DFT results

At the rev-vdW-DF2 level, MoOCl₄ adsorbed on a silicon-terminated Mo₃Si(110) slab precovered with 7.4 chlorine atoms per nm² (surface cell area 1.35 nm²) (remark: the layer rearranges into a higher form than its reference, and a lower one may exist) shows a d(Cl_ads–Mo_surf), shortest of 2.50 angstrom, a d(Cl_ads–Si_surf), shortest of 2.31 angstrom, a maximum Mo–Cl bond distance in the adsorbate of 2.45 angstrom and a Mo-O bond length of the adsorbed species of 1.66 angstrom.